DFT results

BaPdS2 [I4_1/amd] by HSE06 hybrid DFT → calculated electronic band gap 2.0 eV
Cs2PdSb2 [Cmcm] by HSE06 hybrid DFT → calculated electronic band gap 0.0 eV
Na4Bi2S [I4/mmm] by r2SCAN+rVV10 → mass density 4.96 g/cc, energy relative to competing phases 44 meV/atom, energy of cohesion 2.54 eV per atom, DOS at the Fermi level 0.17 per eV per atom
(101) Cs2Ba4CuZn4Ge5Si24 surface [I-4] by r2SCAN meta-GGA → surface energy 0.8 J/m²
Zn2OSe [I-42d] by r2SCAN meta-GGA → modulus of elasticity in shear 35 GPa, Young modulus 95 GPa
VP2O6 [C2/c] by r2SCAN meta-GGA → enthalpy of formation -2.4 eV per atom
BaSiBO4F [P21/c] by r2SCAN meta-GGA → magnetic moment 0.0 μ_B/atom
K5AgPb3I12 [P2/m] by HSEsol → magnetic moment 0.0 μ_B/atom